DFT results

According to GFN1-xTB (tight binding), 6H-SiC (space group P63mc) has a total energy with respect to the P3m1 structure of 2.01 meV per atom.
At the GFN1-xTB (tight binding) level, zinc-blende SiGe (space group F-43m) shows a total energy with respect to the P3m1 structure of -1.41 meV per atom.